Calculated properties

1. CaNi5Cu7 in Imm2: DFT-r2SCAN avg. Bader vol. (Ca) 12.1 Å3, avg. Bader vol. (Ni) 12.3 Å3, avg. Bader vol. (Cu) 12.5 Å3
2. RbNa2ScCl6 in C2, no. 5: r2SCAN+rVV10 conduction-band effective mass 12.00 m_0